Simulation summary

AlN, P$_\text{Al}$ center, 0 charge state, C_3v configuration
functional: PBEsol at r²SCAN's lattice
mean distance from P to 3 N neighbours (for the defect's P): 1.778 Å

aminated monoclinic HfO$_{2}$(001) slab with 3.8 NH$_{2}$ and 3.8 OH per nm², both in bridge sites, surface Hf atom (bonded to 5 O and N, and to N of the adsorbate; 1.2 Å below the adsorbate-free surface's top heavy atom) beside reacted Sn(NMe2)4 (turned into C8H25N4Sn (with H from the slab, on Hf and N)), surface coverage 0.95 nm⁻²
functional: r²SCAN on r²SCAN+rVV10 geometries
remark: the surface is metastable, as it has a lower form; other products may be lower
Bader charge of Hf (ground state): 2.61 e
Bader charge of Hf (with the core hole, counting its charge): 2.71 e

N$_{2}$* on CH$_{2}$CHCHCH$_{2}$-precovered Mo(110), 1.8 CH$_{2}$CHCHCH$_{2}$ nm⁻², supercell area of 1.12 nm²
functional: rev-vdW-DF2
remark: this method missed its lab check on clean surfaces; the layer has a lower arrangement that the search missed
adsorption energy (negative if bound): -1.58 eV
change in adsorption energy from the clean surface (positive if weaker): 0.03 eV

Si-rich a-SiN:H with 13 at.% H (Si$_{52}$N$_{56}$H$_{16}$ model), one N2 molecule, lowest-energy site in one cell, centered 2.39 Å from the nearest atom of the pristine glass, shortest contact N–H 2.32 Å
functional: r²SCAN on r²SCAN+rVV10 geometries
remark: not checked against measurements; the glass is a bond-switching model; for the intact gas, which may also react with the glass
solution energy (from the free gas, negative if bound): 0.31 eV

amorphous In-Zn-O with In:Zn = 1:2, O atom (neighbours Zn at 1.84 Å (which has 3 O), Zn at 1.89 Å (4 O), In at 2.02 Å (5 O); 3.56 Å from the defect) at an O vacancy (charge 0; the missing O was bonded to 1 In and 3 Zn; nearest metals Zn at 1.7 Å, In at 2.4 Å, Zn at 2.4 Å, Zn at 2.7 Å and Zn at 3.0 Å)
functional: r²SCAN with half a core hole
remark: such values missed their lab check; a learned potential made the glass
shift of the onset of the O K-edge absorption (relative to the same atom without the defect): 0.09 eV
shift of the centroid of the O K-edge absorption (relative to the same atom without the defect): 0.11 eV

cubic Y$_{2}$O$_{3}$, V$_\text{Y}$ center, 6-coordinate Y site, mean Y–O bond length 2.28 Å, spin-only moments 1 μB (charge 0) and 0 μB (charge -1)
functional: r2SCAN
remark: one charge is never the lowest (negative U); the host also self-traps holes; such barriers missed their lab check, and real ones can be far lower
Marcus capture barrier (hole capture at charge -1): 0.00 eV

In$_{2}$O$_{3}$ (amorphous), O atom (bonded to 3 In at 2.03 to 2.09 Å), defect-free quenched configuration #7
functional: HSE06 on r²SCAN geometries
remark: such values missed their lab check; a learned potential made the glass; the sign means little, as η is near 1
quadrupole coupling C_Q of ¹⁷O: 4.82 MHz

initially bare GaAs(110), after adsorbing 5.9 H per nm², removal of one surface atom as GaH3(g), 1.35 nm² cell
functional: HSE06//r²SCAN+rVV10
remark: not checked against measurements; an upper bound
removal energy (at the easiest site found, with any ligands taken from the surface): 3.62 eV

cubic BAs (space group F-43m), interstitial Pt, with the pure elements as reservoirs
functional: r²SCAN with HSE06 band edges
remark: a lower state may be missing; not checked against measurements
formation energy with Fermi level in mid gap: 5.47 eV
most stable charge with Fermi level in mid gap: 0.00 e

amorphous In-Ga-Zn oxide (In:Ga:Zn = 1:2:1), O atom (bonded to 2 Ga and 1 Zn; 3.28 Å from the defect) at an O vacancy with one H 3.3 Å away (charge -1; as H on metal; the missing O was bonded to 2 Ga and 1 Zn; the metals nearest to the vacant site are In at 1.5 Å, Ga at 1.8 Å, Zn at 2.1 Å, In at 3.2 Å and Ga at 3.3 Å)
functional: HSE06 on r²SCAN geometries
remark: such values missed their lab check; a learned potential made the glass; metals trap two of the electrons, and in HSE06 such forms are almost never as stable as charge +1
quadrupole coupling C_Q of ¹⁷O: 5.87 MHz

CdTe, H$_\text{i}$-V$_\text{Cd}$ pair, net charge +1 e
functional: r2SCAN
Bader charge of Te (one atom 2.4 Å from the defect's centre): -0.12 e
Bader charge of Te (mean over 2 atoms 2.7 Å from the defect's centre): -0.30 e
Bader charge of Te (one atom 2.8 Å from the defect's centre): -0.55 e
Bader charge of Cd (mean over 3 atoms 4.2 Å from the defect's centre): 0.59 e
Bader charge of Cd (mean over 2 atoms 4.6 Å from the defect's centre): 0.59 e
Bader charge of Cd (mean over 2 atoms 4.7 Å from the defect's centre): 0.58 e

non-crystalline In–Ga–Zn oxide with [In]:[Ga]:[Zn] = 2:3:1, O atom (neighbours Ga at 1.80 Å (which has 4 O), Zn at 1.98 Å (4 O), In at 2.09 Å (5 O); 2.94 Å from the defect) at interstitial H (charge -1; as H on metal; nearest metals In at 2.0 Å, In at 2.0 Å, Ga at 2.6 Å, Zn at 3.2 Å and In at 3.3 Å)
functional: HSE06 on r²SCAN geometries
remark: such values missed their lab check; a learned potential made the glass; usually not the lowest form at this charge
quadrupole coupling C_Q of ¹⁷O: -5.36 MHz
field-gradient asymmetry η: 0.71

ferroelectric Pca2_1 Hf$_{0.5}$Zr$_{0.5}$O$_{2}$(001) film sandwiched between O-terminated RuO$_{2}$(100) electrodes under short-circuit conditions, 8 cation planes thick, ordered alloy, rutile RuO2 strained to fit the film, abrupt single-domain model, polarization counted from cubic fluorite, with 1/2 O added and 1/2 H added for each outermost cation at its top interface, polarized toward the top interface
functional: HSE06 band edges on the r²SCAN+rVV10 line-up
remark: this method missed its lab check; sensitive to spin
electron barrier (interface that the polarization points away from): 4.15 eV
electron barrier (interface that the polarization points toward): 4.30 eV
hole barrier (interface that the polarization points away from): 1.67 eV
hole barrier (interface that the polarization points toward): 1.52 eV

monoclinic ZrO$_{2}$, Tc$_\text{Zr}$ center, M$_{tot}$ = 0 μ_B at q = +3, M$_{tot}$ = 1 μ_B at q = +2
functional: r2SCAN
remark: such values missed their lab check
relaxation energy (charge +3, from the geometry of charge +2): 0.66 eV
Huang Rhys factor (charge +3, from the geometry of charge +2): 14
effective phonon energy (charge +3, along the +3/+2 configuration coordinate): 38 meV
relaxation energy (charge +2, from the geometry of charge +3): 0.76 eV
Huang Rhys factor (charge +2, from the geometry of charge +3): 16
effective phonon energy (charge +2, along the +3/+2 configuration coordinate): 39 meV

HfO$_{2}$ (orthorhombic, Pca21, polar) with 1.56% of the anions replaced by S, fully relaxed Hf$_{32}$O$_{63}$S supercell
functional: r²SCAN+rVV10
density: 10.497 g/cm³
effective polar phonon frequency: 306 cm-1

θ-Al$_{2}$O$_{3}$ (space group C2/m), V$_\text{O}$-F$_\text{O}$ pair, charge 0, spin 1/2, on the O site with 3 Al at a mean 1.83 Å and the O site with 3 Al at a mean 1.79 Å, about C1 symmetry, nucleus: O with 4 Al at 1.84 to 2.00 Å, 3.21 Å from the atom with the most spin
functional: HSE06
principal ¹⁷O hyperfine value (smallest in size): -29.8 MHz
principal ¹⁷O hyperfine value (middle in size): -30.0 MHz
principal ¹⁷O hyperfine value (largest in size): -39.9 MHz
core-polarization part of the isotropic ¹⁷O hyperfine coupling: 1.92 MHz

wurtzite ZnO (space group P63mc), interstitial Al, charge +3, no free-carrier scattering, 1e20 defects/cm³, averaged over directions
functional: r²SCAN + T-matrix and Boltzmann transport
remark: this method missed its lab check on dopants that give free carriers; the defect's scattering is probably a little low; rough, as an atom is too loosely held to be harmonic; its structure depends on the supercell's size
lattice thermal conductivity at 300 K (with only the defect's force-constant change, as if it had no mass): 19.4 W/(m K)

Ti$_{2}$AlN (space group P6$_{3}$/mmc), diffusion of interstitial oxygen, at the highest saddle for 3D diffusion, O coordinated by 6 Ti, host N displaced off lattice sites
functional: r2SCAN
Bader charge of O: -1.47 e
Bader volume of O: 9.7 Å³

SiHCl$_{3}$ adsorbed on OH/H$_{2}$O-terminated GaN(0001), 3 OH and 1 H$_{2}$O per 4 top Ga atoms, coverage 0.95 per nm², reacted: split into SiOH2Cl2 (with OH from the surface, unbound) and Cl (on Ga), 1 Si-Cl bond opened
functional: r²SCAN+rVV10
remark: not checked against measurements; the slab has an unscreened polarization field; the surface is metastable, as it has a lower form; other products may be lower
reactive adsorption energy from the gas (negative if exothermic): -1.52 eV

rhombohedral Bi2Te3 (space group R-3m), Mo on Bi's site
functional: DD-RSH-CAM
remark: this method missed its lab check
only stable charge: 0.00 e

pristine RuAl(110), ordered monolayer of the thiol C12H23F3S (R-SH → RS* + ½ H2, R = 12,12,12-trifluorododecyl), areal density 3.19 nm⁻², 2-molecule supercell
functional: optB88-vdW on rev-vdW-DF2 geometries
remark: not checked against measurements; r2SCAN+rVV10's magnetism here may be an artefact
reaction energy per molecule (from the uncoated surface and the gas, negative if favourable): -3.40 eV

SiO$_{2}$ (amorphous, surface OH: 4.1 nm⁻²), band of the bend of OH bonded to Si (mixed with the motion of the slab's own bonds; the lower in wavenumber of 2 such; one mode per cell) at the reacting site before the step O-H* + SiH2I2 → O-SiH2I* + HI, 1.5 nm² surface cell
functional: r²SCAN+rVV10
remark: not checked against measurements; one small patch, and a learned potential made the glass; less sure, as it couples to atoms that were held
infrared intensity (per cell, field normal to the surface): 20 km/mol

non-crystalline In–Ga–Zn oxide with [In]:[Ga]:[Zn] = 1:3:6, H atom (neighbours Zn at 1.65 Å (which has 3 O), Zn at 1.66 Å (3 O); nearest O at 2.59 and 2.65 Å) at an O vacancy holding one H (charge -1; as H on metal; the missing O was bonded to 1 In, 1 Ga and 2 Zn; nearest metals Zn at 1.9 Å, Zn at 2.0 Å, Ga at 2.0 Å, In at 2.2 Å and Zn at 2.8 Å)
functional: LAK on r²SCAN geometries
remark: such values missed their lab check, which had only other elements; a learned potential made the glass; it may ionize in a larger cell; metals trap two of the electrons, and in HSE06 such forms are almost never as stable as charge +1
quadrupole coupling C_Q of ²H: 0.091 MHz
field-gradient asymmetry η: 0.09

InGaZnO$_{4}$ (amorphous, surface OH: 6.9 nm⁻²), band of the bend of OH bonded to Ga and In (the lower in wavenumber of 2 such; one mode per cell) at the reacting site before the step O-H* + Si2Cl6 → O-Si(SiCl3)Cl2* + HCl (SiCl3 = trichlorosilyl), 1.2 nm² surface cell
functional: PBEsol
remark: not checked against measurements; one small patch, and a learned potential made the glass; less sure, as it couples to atoms that were held
infrared intensity (per cell, field normal to the surface): 17 km/mol